1. Al1 C2 N1 Si2 [#186], element: Si: r²SCAN, with a core hole average Si 2p3/2 binding energy (core-hole method) 99.24 eV, site-to-site spread in Si 2p3/2 binding energy (max − min) 0.60 eV